{"compound": "the Σ17 (334)[1-10] symmetric tilt grain boundary in fcc Cu", "method": "PBEsol", "remark": "the same calculation in r2SCAN missed its lab check; a lower structure may exist; may depend on the cell's size", "grain boundary energy [J/m²]": 0.628}
{"compound": "wurtzite AlN with Y on 33.3% of the cation sites", "system": "(0001) film at 0% biaxial strain, one quasi-random Al32Y16N48 cell", "method": "PBEsol", "remark": "not checked against measurements", "static permittivity perpendicular to c (at fixed strain)": 10.90, "static permittivity along c (at fixed strain)": 14.58}
{"compound": "hydroxylated monoclinic HfO2(-111) surface with terminal and bridging OH densities of 2.3 and 2.3 nm⁻², respectively", "system": "reaction O-H* + SiMe3(OMe) → O-SiMe3* + MeOH (first ligand exchange), 1.31 nm² surface cell", "method": "ωB97M-V//r2SCAN+rVV10", "remark": "not checked against measurements", "adsorption energy before reaction (negative if bound) [eV]": -1.46, "reaction energy (from the separated reactants to the separated products) [eV]": -0.07, "reaction energy (from the separated reactants to the separated products, at the best site found) [eV]": -0.64, "reaction energy (from the separated reactants to the adsorbed products, before desorption) [eV]": -1.23, "desorption energy of the gaseous product [eV]": 1.16}
{"compound": "gas-phase EI fragmentation pathway BiI2 + e⁻ → BiI + I⁺ + 2e⁻", "method": "ωB97M-V//ωB97X-D3(BJ)", "remark": "not checked against measurements", "thermochemical threshold energy at 0 K [eV]": 11.94}
{"compound": "O at the coincidence boundary between Rh (111) and hexagonal wurtzite AlN (000-1) terminated by N", "system": "1 solute per 0.75 nm², 4:3 surface unit cell match, twist angle 30°, AlN strain -0.1% and -0.1%", "method": "PBEsol", "remark": "not checked against measurements; an idealized interface, with no sites tried inside the AlN", "segregation energy from an interstitial site in bulk Rh (negative if bound) (most stable site) [eV]": -1.38}
{"compound": "SiO2/4H-SiC (polar faces)", "system": "Si atom (bonded to 1 H at 1.46 Å, 2 O at 1.63 to 1.67 Å and 1 C at 1.91 Å; bonded to the added H; 1.2 Å into the amorphous SiO2 from the interface at the C face (000-1) of 4H-SiC) at interstitial H (charge -1; 1.7 Å into the amorphous SiO2 from the interface at the C face (000-1) of 4H-SiC) in a stack", "method": "HSE06 ΔSCF", "remark": "atoms' shifts narrowly missed their lab check; one small model of the interface; atoms move off their sites; the frozen core made Si's shifts 12% too large in test molecules", "core-level Si 2p binding-energy shift (relative to the same atom without the defect) [eV]": -1.54}
{"compound": "gas-phase reaction TaCl4(NHEt) → TaCl4(NH2) + C2H4", "method": "ωB97M-V//PBE0-D3(BJ)", "remark": "not checked against measurements", "reaction enthalpy at 298 K [kJ/mol]": 72.7, "Gibbs energy of reaction at 298 K and 1 bar [kJ/mol]": 28, "Gibbs energy of reaction at 500 K and 1 bar [kJ/mol]": -5, "Gibbs energy of reaction at 700 K and 1 bar [kJ/mol]": -38}
{"compound": "α-cristobalite SiO2 (101) with silanol number α_OH = 4.9 nm⁻² (single silanols)", "system": "O atom (in C7H9O2Si; bonded to C and Si; accepting an H bond from O) of the adsorbed product of the step O-SiPh(OMe)2* + H2O → O-SiPh(OH)(OMe)* + MeOH (earlier: SiPh(OMe)3 binds at O-H and loses OMe as MeOH), adsorption density 0.61 nm⁻²", "method": "r2SCAN ΔSCF on r2SCAN+rVV10 geometries", "remark": "not checked against measurements; the product may have lower forms", "core-level O 1s binding-energy shift (relative to O bonded to C and Si in gaseous SiPh(OMe)3) [eV]": 0.18, "initial-state part of the O 1s shift (relative to O bonded to C and Si in gaseous SiPh(OMe)3) [eV]": 0.93, "final-state (screening) part of the O 1s shift (relative to O bonded to C and Si in gaseous SiPh(OMe)3) [eV]": -0.75}